First-principles data

| crystal | space group | method | average volume per atom [Å^3/atom] |
|---|---|---|---|
| Mn4AlSi3 | Cmcm, No. 63 | r²SCAN | 12.6 |